Calculated properties

Calculations on the (11-20) surface of RbK3Na2As2 (P3m1) (5.3 Å film) with HISS yield an ionization potential of 2.46 eV.
Calculations on the (11-20) surface of Th2N2Se (P-3m1) (6.0 Å film) with HISS yield an ionization potential of 4.59 eV.